When CsMnSe2 in P6222 is calculated with HSE06, the theoretical smallest direct gap is 0.71 eV.